DFT results

crystal  symmetry  case  functional  remark  mean change in bond length on relaxing from the ideal cut [%]  largest distance between nuclei across the wire [Å]
VSi₂  P6₂22  free-standing [0001] NW (diameter 0.61 nm), 15 atoms per repeat, as V5Si10  r²SCAN  partly reconstructed from the ideal cut; magnetic here, unlike the bulk, perhaps spuriously  6.2  5.6
ScAl  Pm3̄m  free-standing [100] NW (diameter 1.52 nm), 32 atoms per repeat, as Al16Sc16  r²SCAN  magnetic here, unlike the bulk, perhaps spuriously  -0.3  13.6
TaN  Fm3̄m  free-standing [100] NW (diameter 0.43 nm), 6 atoms per repeat, as Ta3N3  r²SCAN  -  -2.6  3.1